Calculated properties

Compound & Space group & Theory & Result \\
\hline
CaMn(PO4)2 & P-3 & r2SCAN+U & mean atoms-in-molecules (AIM) charge on Ca 1.71 e; mean atoms-in-molecules (AIM) charge on Mn 2.14 e; mean atoms-in-molecules (AIM) charge on P 3.88 e; mean atoms-in-molecules (AIM) charge on O -1.45 e \\
BaRh$_{6}$Ge$_{3}$Si & P-6m2 & r2SCAN & Ge 4p PDOS per atom integrated over occupied states 2.7; centre of gravity of the occupied Ge 4p states with respect to the Fermi energy -3.72 eV; Si 3p PDOS per atom integrated over occupied states 2.6; centre of gravity of the occupied Si 3p states with respect to the Fermi energy -4.52 eV \\
Cs$_{8}$Ag$_{2}$HgO & P-1 & r2SCAN & magnitude of m$_{s}$(Hg) with SOC 0.17 μB \\
SrAgVO4 & P21/m & r2SCAN & Bader volume averaged over Ag sites 18.4 Å3; Bader volume averaged over Sr sites 17.6 Å3; Bader volume averaged over V sites 7.2 Å3; Bader volume averaged over O sites 15.5 Å3 \\